Within HSE06, LaRh2Si2C in I4/mmm is found to have an energy of formation of -1.0 eV per atom.